When F6GeK2Mn (R-3) (-2% (0001) biaxial strain) is calculated with HSE, the max. atomic spin moment ms is 4.629 Bohr magnetons, the E(ε) − E(0) is 4.064 meV atom⁻¹ and the mean in-plane stress σ∥ (positive = tensile) is -1.870 GPa.
When Li2PdAl (F-43m) is calculated with DFT-LDA, the density of states within about 0.2 eV of the Fermi energy is 0.368 states/eV per atom, the ⟨vF⟩ is 8.488 10⁵ m/s, the Hill shear modulus is 34.51 GPa, the VRH Young's modulus is 90.29 GPa, the elastic constant C11 is 99.46 GPa and the elastic constant C12 is 67.99 GPa.
We ran GGA-PBEsol on Ag2CdS3SiTe (Cm) (+0.8% (001) biaxial strain) and found that its calculated direct band gap is 0.646 eV.
When Ga4Sb2SeSn (I-42m) is calculated with r²SCAN (remark: doubtful: the gap is so narrow that the bands may be inverted), the hole conductivity effective mass (directional harmonic mean) is 0.051 m0.
When Mg2PbTe5Zn2 (I-4m2) is calculated with r²SCAN, the hole conductivity effective mass (directional harmonic mean) is 0.860 m0.
We ran GGA-PBEsol on CoCuNi (P3m1) (at 4 GPa) and found that its mL (most magnetic element) is 0.065 Bohr magnetons.
When CoGa5U (P4/mmm) is calculated with BEEF-vdW, the ΔEf is -0.32 eV atom⁻¹.
We ran GGA-PBEsol on Co3Fe2Ir2Pt (Pmmm) (cell parameters taken from Fe2PtPd3Ir2) and found that its density of states within about 0.2 eV of the Fermi energy is 1.415 states/eV per atom, its near-EF spin polarization is -18.88 %, its max. atomic spin moment ms is 2.888 Bohr magnetons, its magnetocrystalline anisotropy energy (MAE, easy axis positive) is 0.817 meV atom⁻¹, its MAE density (easy axis if positive) is 9.456 MJ/m³ and its mL (most magnetic element) is 0.092 Bohr magnetons.
We ran r2SCAN+rVV10 on F2NiO6Te2 (P-3) (cell parameters taken from PtTe2O6F2) and found that its max. atomic spin moment ms is 1.656 Bohr magnetons.
When BiNS2F6 (Cmmm) (+2.25% shear strain between [100] and [010]) is calculated with evGW0@r2SCAN, the calculated direct band gap is 5.604 eV.
We ran MACE-MPA-0 (machine-learned potential) on Al2Rh2Y (I4/mmm) and found that its elastic constant C44 is 27.52 GPa, its ν_VRH is 0.398, its longitudinal acoustic velocity (polycrystalline average) is 4.767 km s⁻¹, its polycrystalline shear wave velocity is 1.963 km s⁻¹ and its elastic-constant Debye temperature TD is 252.0 K.
We ran PET-OMat-S (machine-learned potential) on AgAuInNi (P3m1) and found that its lowest optical-branch frequency at the BZ center (negative for an imaginary mode) is 49.57 cm-1.
When C16H30Si2 (P-1) (at 0.5 GPa) is calculated with HSE06+D3(BJ) (remark: doubtful), the effective mass of electrons is 6.63 m0.
We ran GGA-PBEsol on SrIr2O6 (P-31m) (+2.25% uniaxial strain along [0001], other dimensions held) and found that its density of states within about 0.2 eV of the Fermi energy is 0.780 states/eV per atom, its near-EF spin polarization is 19.98 %, its max. atomic spin moment ms is 0.438 Bohr magnetons, its E(ε) − E(0) is 1.267 meV atom⁻¹ and its stress along the uniaxial loading direction (positive for tension) is 1.793 GPa.
We ran GLLB-SC on F4Na2Zn (I4/mmm) and found that its effective mass of electrons is 0.64 m0.
When AgAlCdTe3 (Cm) (-0.8% (001) biaxial strain) is calculated with GW (G0W0@HSE06), the calculated band gap is 1.61 eV.
We ran r²SCAN on HfNiSi3 (Cmmm) and found that its unit cell dimension a is 3.877 angstrom, its unit-cell parameter b is 20.13 angstrom, its unit-cell parameter c is 3.765 angstrom, its calculated density is 7.267 g cm⁻³ and its mean nearest-neighbour distance is 2.315 angstrom.
When N2 (solid) at ambient pressure is measured, the refractive index is 1.22 (4 K). We ran r2SCAN+D3(BJ) on nitrogen (C2221) (at 0.5 GPa) and found that its strong-absorption onset (α = 10 μm⁻¹) is 8.376 eV, its spectral reflectance at 589 nm is 3.375 %, its n at 589 nm is 1.450, its extinction coefficient at 589 nm is 0.000, its n at 193 nm is 1.603 and its extinction coefficient at 193 nm is 0.000.
When Hf3Sb2 (R-3m) is calculated with r²SCAN, the calculated density is 10.74 g cm⁻³, the mean nearest-neighbour distance is 2.957 angstrom, the unit cell dimension a is 6.199 angstrom, the unit-cell parameter c is 21.71 angstrom and the ⟨d⟩ from the Hf site to its 11 NNs is 3.077 angstrom.
We ran r²SCAN on Ag2SiSrTe4 (I222) and found that its unit cell dimension a is 7.512 angstrom, its unit-cell parameter b is 7.763 angstrom, its unit-cell parameter c is 8.527 angstrom, its calculated density is 5.622 g cm⁻³ and its mean nearest-neighbour distance is 2.701 angstrom.
When Cl4LiLu (I41/a) is calculated with DD-r2SCANH, the calculated band gap is 7.55 eV.
When GeSi7 (R-3m) is calculated with GGA-PBEsol, the density of states within about 0.2 eV of the Fermi energy is 0.444 states/eV per atom.
When 2H beta-gallium selenide (uniaxial strain ∥ [0001]: +1%, transverse dimensions constant) is calculated with DFT-LDA, the median photon energy hν for optical transitions is 4.455 eV.
We ran r²SCAN on C5Mo3VW (Amm2) and found that its ΔEf is -0.20 eV atom⁻¹.